First-principles data

Q: What does MS-PBEl give for SrCuF<sub>6</sub> (space group R-3m)?
A: The magnetization M is 0.1 Bohr magnetons per atom.